DFT results

Within r2SCAN, the (100) face of AgPd$_{5}$P (space group P4/mmm, tetragonal) (outermost layer Pd$_{2}$Ag, subsurface Pd$_{3}$P) is found to have a work function of 4.49 eV.